r2SCAN+rVV10 run on single K atom on suspended single-layer 1T-HfSe2 with one V_Se in the top face, where it lands from above finished: shortest K–Se interatomic distance = 3.83 Å